Computed values

Crystal	Case	Method	Remark	Relative energy of OH beside two trapped electrons with respect to the hydride (q = -1) [eV]
interstitial H in amorphous In-Nb oxide (In:Nb = 5:1)	mean over sites	HSE06 (relaxed in HSE06)	a learned potential made the glass; not checked against measurements; some of its traps are shallow in r2SCAN, and may ionise in a larger cell	-0.64
H_i in a-In-W-O (In:W = 5:1)	mean over sites	r²SCAN	a learned potential made the glass; not checked against measurements	-0.72
interstitial H in amorphous In-Ga-Sn-Zn oxide (In:Ga:Sn:Zn = 2:1:1:2)	mean over sites	HSE06 (relaxed in HSE06)	a learned potential made the glass; not checked against measurements; some of its traps are shallow in r2SCAN, and may ionise in a larger cell	-0.54